hcp elemental iron in #194 by PBE (remark: doubtful) → density of states N(E) averaged over approximately E_F ± 0.2 eV 1.277 states/eV per atom, mean carrier speed at the Fermi energy 3.592 10⁵ m/s
HfW2VN2 in #99, pressure: 6 GPa by PBE → density of states N(E) averaged over approximately E_F ± 0.2 eV 0.399 states/eV per atom
TiTaO4 in #65 by r2SCAN → density of states N(E) averaged over approximately E_F ± 0.2 eV 0.441 states/eV per atom, degree of spin polarisation around E_F 72.30 %, maximum local spin moment 0.501 μ_B
VPt3 in Pm-3m, on the lattice of FePt3 by r2SCAN → density of states N(E) averaged over approximately E_F ± 0.2 eV 0.899 states/eV per atom, mean carrier speed at the Fermi energy 3.168 10⁵ m/s, degree of spin polarisation around E_F 61.43 %, maximum local spin moment 1.602 μ_B; vs measured: unstrained VPt3 (phase not stated): ordered moment 1 μB (for V, 1.7 K, atomically ordered)
TiV2WN4 in #25, (001) plane strained biaxially by -1.6% by WC → density of states N(E) averaged over approximately E_F ± 0.2 eV 0.168 states/eV per atom
TaW5 in #10 by PBE → density of states N(E) averaged over approximately E_F ± 0.2 eV 0.364 states/eV per atom
TaW2Mo2C5 in #156 by r2SCAN → density of states N(E) averaged over approximately E_F ± 0.2 eV 0.263 states/eV per atom
Ti2Ru4IrAl3 in #99 by RPBE → density of states N(E) averaged over approximately E_F ± 0.2 eV 0.475 states/eV per atom
MgSn2CdS4 in Cmmm, at 8 GPa by LAK → density of states N(E) averaged over approximately E_F ± 0.2 eV 0.126 states/eV per atom
Sr2MnFeO6 in #123, sheared by +0.75% between the [110] and [001] axes by r2SCAN+rVV10 → density of states N(E) averaged over approximately E_F ± 0.2 eV 0.090 states/eV per atom, degree of spin polarisation around E_F 64.42 %, maximum local spin moment 3.278 μ_B
NbAu7 in Im-3m by PBE → density of states N(E) averaged over approximately E_F ± 0.2 eV 1.447 states/eV per atom
Si4C in #12, pressure: 9 GPa by GFN1-xTB (tight binding) → density of states N(E) averaged over approximately E_F ± 0.2 eV 0.216 states/eV per atom
SnGeSi in #12 by LDA → density of states N(E) averaged over approximately E_F ± 0.2 eV 0.053 states/eV per atom
TiNbCN in #160 by PBEsol → density of states N(E) averaged over approximately E_F ± 0.2 eV 0.337 states/eV per atom, mean carrier speed at the Fermi energy 6.407 10⁵ m/s, polarization-averaged intraband plasma energy 6.529 eV, free-carrier plasma energy in the ab plane 7.101 eV, bare c-axis plasma frequency ω_p,c 5.199 eV, mean ρ_0 × λ over crystal directions 8.368 10⁻¹⁶ Ω m²
VSnS2Se2, sheet by WC → density of states N(E) averaged over approximately E_F ± 0.2 eV 0.438 states/eV per atom, degree of spin polarisation around E_F 22.32 %
FeRu in #221 by PBEsol (remark: not the ground state) → density of states N(E) averaged over approximately E_F ± 0.2 eV 1.257 states/eV per atom, mean carrier speed at the Fermi energy 4.157 10⁵ m/s, degree of spin polarisation around E_F -23.07 %, G_VRH 106.9 GPa, E_VRH 281.3 GPa, elastic tensor component C12 221.5 GPa
HfTaTi2Si4 in #25 by vdW-DF-cx (remark: doubtful) → density of states N(E) averaged over approximately E_F ± 0.2 eV 0.577 states/eV per atom
AuHgPbAs2 in #8 by PBEsol+D3 → density of states N(E) averaged over approximately E_F ± 0.2 eV 0.330 states/eV per atom
platinum monosilicide in #216 by AM05 → density of states N(E) averaged over approximately E_F ± 0.2 eV 0.403 states/eV per atom, mean carrier speed at the Fermi energy 9.569 10⁵ m/s
CuHg4As3 in P-6m2 by AM05 → density of states N(E) averaged over approximately E_F ± 0.2 eV 0.350 states/eV per atom
Nb2Ti3N5 in #139, +3% uniaxial deformation along [100] by r2SCAN → density of states N(E) averaged over approximately E_F ± 0.2 eV 0.453 states/eV per atom, strain energy 11.04 meV atom⁻¹, σ_uniaxial (tensile > 0) 11.34 GPa
Fe2PdPt in P3m1, on the lattice of Fe2PdNi by PBEsol → density of states N(E) averaged over approximately E_F ± 0.2 eV 1.073 states/eV per atom, mean carrier speed at the Fermi energy 2.887 10⁵ m/s, degree of spin polarisation around E_F -52.04 %, maximum local spin moment 2.644 μ_B
Sc2MoN2O2 in #187 by RPBE → density of states N(E) averaged over approximately E_F ± 0.2 eV 0.395 states/eV per atom
SrGeS3 in #155 by PBEsol (remark: doubtful) → density of states N(E) averaged over approximately E_F ± 0.2 eV 0.070 states/eV per atom